Simulation summary

| Crystal | Symmetry | Case | Theory | Remark | Result |
|---|---|---|---|---|---|
| MnCo | Pmma, #51 | - | GGA-PBEsol | - | lattice constant a 3.882 Å; lattice constant b 2.412 Å; lattice constant c 4.268 Å; density 9.460 g/cm³; mean distance to the nearest neighbour 2.391 Å; mean distance from Co to its 12 nearest neighbours 2.419 Å |
| HfZrTi2Se8 | C2/m, #12 | 2D sheet, number of layers: 1 | HSE06+D3(BJ) | doubtful: this k-mesh is coarse for a metal | electron affinity 5.2 eV |
| CrMn2Co | P4/mmm | neutral Mn-on-Cr antisite, 32-atom cell, from the pure elements | MACE-MPA-0 (machine-learned potential) | - | formation energy 0.0 eV |
| LaCuZnGa2 | I-4m2, #119 | neutral vacant Cu site (VCu), 25-atom cell, μi = μi(pure element) | PET-OMat-S (machine-learned potential) | - | formation energy 0.9 eV |
| Ca4Ag2ZnGa | R-3m | (11-20) surface, 10.3 Å film | HSE | - | work function 3.0 eV |
| LaTl2BiSe4 | P2/m | - | PET-OMat-S (machine-learned potential) | - | formation energy -0.9 eV/atom |
| ordered Cd0.5Hg0.5Te | Pm, #6 | neutral vacant Hg site (VHg) (site 2 of 3), 24-atom cell, μi = μi(pure element) | GGA-PBEsol | - | formation energy 1.7 eV |
| MoRu4Al3 | P4/mmm | neutral Ru vacancy, 32-atom cell, from the pure elements | DFT-LDA | doubtful: it includes the strain energy of another functional's geometry | formation energy 2.2 eV |